Q: What does PET-MAD-S 1.6 (machine-learned potential) give for Nb₄N₃ (R-3m)?
A: The elastic stiffness c44 is 130.6 GPa, the Poisson's ratio (Voigt–Reuss–Hill average) is 0.324, the longitudinal sound speed in the polycrystalline material is 5.840 km/s, the polycrystalline shear wave velocity is 2.982 km/s and the Debye temperature (elastic) is 433.3 K.

Q: What does DFT (PBEsol) give for CdMg₃Se₄ (Pmm2)?
A: The lowest Γ-point phonon frequency excluding acoustic modes (imaginary reported as negative) is 45.06 cm-1, the direction-averaged optical dielectric constant is 5.296 and the long-wavelength refractive index n∞ averaged over polarisation directions is 2.301.

Q: What does r2SCAN meta-GGA give for BaRuAs (P4/nmm) (-1% biaxial strain in the (001) plane)?
A: The cell volume per atom is 28.8 A^3/atom.

Task: estimate the r2SCAN meta-GGA result for β-Ga2O3 (C2/m).
Answer: shortest O–neighbor distance in the first coordination shell 1.834 Å and maximum first-shell O–neighbour separation r_max 2.076 Å